First-principles data

| Formula | Space group | Case | Theory | Remark | Isotropic hyperfine interaction with the ²⁹Si nucleus [MHz] | ²⁹Si dipolar hyperfine coupling T (A∥ = a_iso + 2T) [MHz] |
|---|---|---|---|---|---|---|
| diamond cubic Si | Fd-3m | Au on Si's site next to Te on Si's site, charge 0, spin 1/2, about Cs symmetry, nucleus: Si with 3 Si at 2.32 to 2.36 Å and 1 Au at 2.37 Å, 2.37 Å from the atom with the most spin, mean of 2 alike | PBEsol on HSE06 geometries | the isotropic part lacks core polarization | -67.3 | -17.4 |
| 4H-carborundum | P6₃mc | Mg_{Si}–P_{Si} center, 4H polytype, charge 0, spin 1/2, on the quasi-cubic site of Si and the quasi-cubic site of Si, about C1 symmetry, nucleus: Si with 4 C at 1.87 to 1.89 Å, 1.87 Å from the atom with the most spin | DFT-HSE06 | the isotropic part lacks core polarization | 27.9 | 0.52 |